Li4RbCsCl6 [C2/m] by PBE => shortest center-to-vertex distance in the Rb coordination polyhedron 3.449 angstrom, d_max from Rb to its first coordination shell 4.429 angstrom
KRbAu2O4 [Amm2], -3% biaxial strain in the (001) plane, other dimensions held by PBEsol => shortest center-to-vertex distance in the Rb coordination polyhedron 2.676 angstrom, d_max from Rb to its first coordination shell 2.827 angstrom
RbFeTe2 [C2/c] by PBE => shortest center-to-vertex distance in the Rb coordination polyhedron 3.756 angstrom, d_max from Rb to its first coordination shell 3.957 angstrom